Calculated properties

Formula, measured, Method, Remark, Result
cubic GeTe (100)/cubic GaN (110) heterojunction, -, r²SCAN+rVV10 with HSE06 band edges, -, valence band offset Ev(GeTe) − Ev(GaN) 2.18 eV; conduction band offset Ec(GeTe) − Ec(GaN) -0.543 eV
orthorhombic SrCaSi (001)/cubic ZrO2 (111) heterojunction, -, r²SCAN+rVV10 with HSE06 band edges, -, valence band offset Ev(SrCaSi) − Ev(ZrO2) 3.99 eV; conduction band offset Ec(SrCaSi) − Ec(ZrO2) -0.163 eV
orthorhombic NdBO3 (101)/cubic CaO (100) heterojunction, -, r²SCAN+rVV10 with HSE06 band edges, 4f levels left out, valence band offset Ev(NdBO3) − Ev(CaO) -1.43 eV; conduction band offset Ec(NdBO3) − Ec(CaO) -0.322 eV
rhombohedral LaAlO3 (10-14)/cubic La2Hf2O7 (110) heterojunction, -, r²SCAN+rVV10 with HSE06 band edges, -, valence band offset Ev(LaAlO3) − Ev(La2Hf2O7) -0.147 eV; conduction band offset Ec(LaAlO3) − Ec(La2Hf2O7) -0.808 eV
high-temperature BaGeO3 (001)/hexagonal MoSe2 (0001) heterojunction, -, r²SCAN+rVV10 with HSE06 band edges, -, valence band offset Ev(BaGeO3) − Ev(MoSe2) -1.45 eV; conduction band offset Ec(BaGeO3) − Ec(MoSe2) 2.66 eV
"rhombohedral LaAlO3 (10-14)/cubic SrO (100) heterojunction, coincidence cell 2", -, r²SCAN+rVV10 with HSE06 band edges, -, valence band offset Ev(LaAlO3) − Ev(SrO) -0.782 eV; conduction band offset Ec(LaAlO3) − Ec(SrO) -0.313 eV
I-42d CdGeAs2(110) on I-42d CuInSe2(110), -, r²SCAN+rVV10 with HSE06 band edges, -, valence band offset Ev(CdGeAs2) − Ev(CuInSe2) 0.359 eV; conduction band offset Ec(CdGeAs2) − Ec(CuInSe2) 0.0711 eV
cubic perovskite KTaO3 (100)/cubic SrTiO3 (100) heterojunction, -, r²SCAN+rVV10 with HSE06 band edges, -, valence band offset Ev(KTaO3) − Ev(SrTiO3) -0.780 eV; conduction band offset Ec(KTaO3) − Ec(SrTiO3) -0.686 eV
orthorhombic Bi2TeO6 (111)/hexagonal BN (0001) heterojunction, -, r²SCAN+rVV10 with HSE06 band edges, -, valence band offset Ev(Bi2TeO6) − Ev(BN) -0.344 eV; conduction band offset Ec(Bi2TeO6) − Ec(BN) -2.90 eV
P63/mmc BN(0001) on F-43m ScPtSb(110), -, r²SCAN+rVV10 with HSE06 band edges, -, valence band offset Ev(BN) − Ev(ScPtSb) -3.42 eV; conduction band offset Ec(BN) − Ec(ScPtSb) 1.32 eV
chalcopyrite AgInTe2 (110)/cubic CdTe (110) heterojunction, -, r²SCAN+rVV10 with HSE06 band edges, -, valence band offset Ev(AgInTe2) − Ev(CdTe) 0.271 eV; conduction band offset Ec(AgInTe2) − Ec(CdTe) -0.224 eV
normal spinel MgIn2S4 (100)/trigonal BaSb2O6 (10-12) heterojunction, -, r²SCAN+rVV10 with HSE06 band edges, -, valence band offset Ev(MgIn2S4) − Ev(BaSb2O6) 2.58 eV; conduction band offset Ec(MgIn2S4) − Ec(BaSb2O6) 0.439 eV
rhombohedral Cs2O (10-14)/rhombohedral InGaZnO4 (11-20) heterojunction, -, r²SCAN+rVV10 with HSE06 band edges, -, valence band offset Ev(Cs2O) − Ev(InGaZnO4) 1.05 eV; conduction band offset Ec(Cs2O) − Ec(InGaZnO4) 0.333 eV
cubic LaAlO3 (110)/monoclinic Bi2Se3O10 (100) heterojunction, -, r²SCAN+rVV10 with HSE06 band edges, -, valence band offset Ev(LaAlO3) − Ev(Bi2Se3O10) 0.823 eV; conduction band offset Ec(LaAlO3) − Ec(Bi2Se3O10) 1.00 eV
hexagonal InGaO3 (0001)/orthorhombic LaFeO3 (110) heterojunction, -, r²SCAN+rVV10 with HSE06 band edges, -, valence band offset Ev(InGaO3) − Ev(LaFeO3) -2.03 eV; conduction band offset Ec(InGaO3) − Ec(LaFeO3) -2.39 eV
rhombohedral MgB9N (0001)/tetragonal SrCu2O2 (100) heterojunction, -, r²SCAN+rVV10 with HSE06 band edges, -, valence band offset Ev(MgB9N) − Ev(SrCu2O2) -0.0463 eV; conduction band offset Ec(MgB9N) − Ec(SrCu2O2) -0.786 eV
hexagonal Na3Sb (10-10)/hexagonal ZnO (10-10) heterojunction, -, r²SCAN+rVV10 with HSE06 band edges, -, valence band offset Ev(Na3Sb) − Ev(ZnO) 2.19 eV; conduction band offset Ec(Na3Sb) − Ec(ZnO) 0.551 eV
R-3m RbHoO2(0001) on P42/nmc ZrO2(001), -, r²SCAN+rVV10 with HSE06 band edges, 4f levels left out, valence band offset Ev(RbHoO2) − Ev(ZrO2) 4.55 eV; conduction band offset Ec(RbHoO2) − Ec(ZrO2) 3.92 eV
"hexagonal BN (0001)/hexagonal Si3N4 (0001) heterojunction, coincidence cell 2", -, r²SCAN+rVV10 with HSE06 band edges, -, valence band offset Ev(BN) − Ev(Si3N4) 0.189 eV; conduction band offset Ec(BN) − Ec(Si3N4) -0.0847 eV
monoclinic La2Si2O7 (011)/hexagonal MoS2 (0001) heterojunction, -, r²SCAN+rVV10 with HSE06 band edges, -, valence band offset Ev(La2Si2O7) − Ev(MoS2) -0.198 eV; conduction band offset Ec(La2Si2O7) − Ec(MoS2) 5.30 eV
tetragonal GeO2 (100)/rhombohedral Bi2Te2Se (0001) heterojunction, -, r²SCAN+rVV10 with HSE06 band edges, -, valence band offset Ev(GeO2) − Ev(Bi2Te2Se) -3.40 eV; conduction band offset Ec(GeO2) − Ec(Bi2Te2Se) 0.0524 eV
rhombohedral CrGeTe3 (0001)/cubic Si (111) heterojunction, -, r²SCAN+rVV10 with HSE06 band edges, -, valence band offset Ev(CrGeTe3) − Ev(Si) 0.109 eV
R-3c NdAlO3(10-14) on R-3c LaAlO3(11-20), -, r²SCAN+rVV10 with HSE06 band edges, 4f levels left out, valence band offset Ev(NdAlO3) − Ev(LaAlO3) 0.0985 eV; conduction band offset Ec(NdAlO3) − Ec(LaAlO3) 0.531 eV
cubic RuS2 (100)/rock-salt NiO (100) heterojunction, -, r²SCAN+rVV10 with HSE06 band edges, -, valence band offset Ev(RuS2) − Ev(NiO) -0.135 eV; conduction band offset Ec(RuS2) − Ec(NiO) -3.01 eV
"orthorhombic K2SO4 (100)/cubic Si (110) heterojunction, coincidence cell 3", -, r²SCAN+rVV10 with HSE06 band edges, -, valence band offset Ev(K2SO4) − Ev(Si) -1.34 eV; conduction band offset Ec(K2SO4) − Ec(Si) 5.13 eV
P4/nmm BiOBr(001) on Fd-3m Si(100), -, r²SCAN+rVV10 with HSE06 band edges, -, valence band offset Ev(BiOBr) − Ev(Si) -3.02 eV; conduction band offset Ec(BiOBr) − Ec(Si) -1.35 eV
tetragonal SrO2 (001)/zinc-blende BN (110) heterojunction, -, r²SCAN+rVV10 with HSE06 band edges, -, valence band offset Ev(SrO2) − Ev(BN) 1.88 eV; conduction band offset Ec(SrO2) − Ec(BN) 0.794 eV
cubic InP (110)/tetragonal Ba2CaWO6 (112) heterojunction, -, r²SCAN+rVV10 with HSE06 band edges, -, valence band offset Ev(InP) − Ev(Ba2CaWO6) 2.73 eV; conduction band offset Ec(InP) − Ec(Ba2CaWO6) -0.134 eV
cubic GaSb (100)/cubic Ge (100) heterojunction, "the interface of Ge with GaSb: valence band offset 0.2 eV (Ge's edge is the higher, photoemission), conduction band offset 0.2 eV (in size, (110) face, amorphous Ge on GaSb(110), staggered gaps, photoemission)", r²SCAN+rVV10 with HSE06 band edges, -, valence band offset Ev(GaSb) − Ev(Ge) -0.238 eV; conduction band offset Ec(GaSb) − Ec(Ge) -0.295 eV
thortveitite-type In2Si2O7 (110)/monoclinic ZrO2 (110) heterojunction, -, r²SCAN+rVV10 with HSE06 band edges, -, valence band offset Ev(In2Si2O7) − Ev(ZrO2) -0.637 eV; conduction band offset Ec(In2Si2O7) − Ec(ZrO2) -1.06 eV
trigonal MgO2H2 (0001)/cubic GaAs (111)B heterojunction, -, r²SCAN+rVV10 with HSE06 band edges, -, valence band offset Ev(MgO2H2) − Ev(GaAs) -4.49 eV; conduction band offset Ec(MgO2H2) − Ec(GaAs) 0.752 eV
C2/m Al2O3(100) on Pm-3m BaSnO3(100), -, r²SCAN+rVV10 with HSE06 band edges, -, valence band offset Ev(Al2O3) − Ev(BaSnO3) -0.256 eV; conduction band offset Ec(Al2O3) − Ec(BaSnO3) 3.80 eV